Simulation summary

At the r²SCAN+rVV10 level, CuHfTe3Tl [Cmmm] shows a cell volume per atom of 28.7 Å3/atom.

According to r²SCAN+D4, Ge2Sb2Se3Te2 [P-3m1] has an enthalpy of formation of -0.17 eV/atom.

According to HSE06, AgAuSe [Imma] has a cell volume per atom of 58.9 Å3/atom.

At the PBE level, B2Ru5SnW2 [Cmmm] shows a mass density of 12.46 g/cm^3, an E_coh of 6.71 eV/atom and a DOS at the Fermi level of 0.30 per eV per atom.

According to r2SCAN, BaNiO2 [Cmcm] has a calculated band-gap energy of 0.85 eV.

According to r²SCAN+rVV10, Ag2HgO2 [P4_12_12] has a mass density of 9.51 g/cm^3, a signed distance to the hull of all other phases (positive above) of -16 meV atom⁻¹ and an E_coh of 2.85 eV/atom.

At the HSE06 level, BaLi2MgO8P2 [P-3] shows a calculated band-gap energy of 7.88 eV.

At the r2SCAN level, LaPd2Pt3 [P6/mmm] shows a cell volume per atom of 18.5 Å3/atom.